Computed values

Within PBE0-D3(BJ)//ωB97X-D3(BJ), the gas-phase dissociative electron attachment e⁻ + SiF3(NEtMe) → SiF3⁻ + NEtMe (remark: not checked against measurements) is found to have a thermochemical reaction threshold ΔE(0 K) of 2.01 eV.
V_O near the interface of SiO<sub>2</sub> on Si<sub>0.5</sub>Ge<sub>0.5</sub>(001), Si<sub>0.5</sub>Ge<sub>0.5</sub> lattice-matched in plane to Si (site in the amorphous SiO<sub>2</sub> film, 4.5 Å off interface 2, CN = 2 (Si)) was studied in HSE (remark: one site in one model), where its spin-only total magnetic moment of the supercell, charge state +2 equals 0.00 μ_B and its minimum Si–Si distance across the vacancy (q = +2) equals 5.64 Å.
a SrTiO<sub>3</sub>/LaAlO<sub>3</sub> superlattice (perovskite structure, (111) orientation) (stacking: 3/1 cation planes, applied stress: none, space group: P1) was studied in DD-PBE0 on r²SCAN+rVV10 geometries (remark: not checked against measurements), where its theoretical band gap E<sub>g</sub> equals 4.03 eV.
Within ωB97X-D3(BJ), gaseous GeMe2(NH2)⁻ (singlet, anion of: amidodimethylgermanium) is found to have a shortest distance from the central germanium atom to a ligand carbon atom of 2.033 Å, a max. central atom-ligand distance d(Ge-C) of 2.049 Å, a Ge–N distance of 1.953 Å, a C–Ge–C valence angle of 94 degrees, a smallest carbon–germanium–nitrogen angle of 95 degrees and a maximum C-Ge-N angle of 98 degrees.